trigonal SrBi2O6 in P-31m, no. 162, [11-20] axis strained uniaxially by +3% by MS1 => calculated energy gap 1.4 eV; vs expt.: unstrained SrBi2O6 (P-31m): optical gap 2.0 eV (diffuse reflectance)
monoclinic HfZrSeO5 in Pm, no. 6, [010] axis strained uniaxially by -0.5% by HSE06+D3 => average volume per atom 13 Å3/atom
A15 Ti3Pt, +2.25% [110]/[001] shear strain by M11-L => density of states N(E) averaged over approximately E_F ± 0.2 eV 1.289 states/eV per atom
tetragonal Ac2HfN2Te2 in I4/mmm, no. 139 by SevenNet-0 (machine-learned potential) => single-crystal elastic constant C44 19.77 GPa, ν_VRH 0.326, longitudinal wave speed c_L in a polycrystal 3.834 km s⁻¹, transverse wave speed c_T in a polycrystalline solid 1.948 km s⁻¹, θ_D from elastic constants 227.4 K